Compound, Symmetry, System, Functional, Calculated band gap [eV]
tetragonal Ti2Cr(101) slab, "I4/mmm, no. 139", thickness t = 14.5 Å, HSE06, 0.00
LaZn2GaAl, -, "(100) film, about 10 Å thick ({100} on the underlying tetragonal axes)", r²SCAN, 0.00
tetragonal ScNi2P2(100) slab, "I4/mmm, no. 139", thickness t = 7.4 Å, HSE06, 0.00
rhombohedral Ba6Os2N6O, "R-3, no. 148", -, LDA, 0.00
triclinic Te2As2S, "P-1, no. 2", "sheet, 1-layer", HISS, 0.84
orthorhombic Li12BiSb3, "Imm2, no. 44", -, r²SCAN, 0.77
Sc3Pd7, C2/m, -, HSE12s, 0.00
triclinic VGaF6, "P-1, no. 2", -, r²SCAN, 1.12